r²SCAN+rVV10 predicts that SrHBr (P4/nmm) has a density of 4.37 g/cm3, a formation energy ΔE_cp relative to the most competing phases of -53 meV/atom and a cohesive energy (E_coh) of 3.55 eV atom⁻¹. Experimentally, it has a density of 4.22 g/cm³ (PbClF type, 298 K).

DFT-PBE gives BeFe3Ti3Si2 (P-62m) a density of 5.60 g/cm3, a formation energy ΔE_cp relative to the most competing phases of 30 meV/atom, a cohesive energy (E_coh) of 5.42 eV atom⁻¹ and a N(E_F) of 0.35 per eV per atom.

r²SCAN+rVV10 gives Co2Se2ICl (Pmm2) a calculated energy band gap of 0.00 eV.

DFT-PBE predicts that TiCaN2 (P21/c) has a density of 3.24 g/cm3 and a cohesive energy (E_coh) of 5.74 eV atom⁻¹.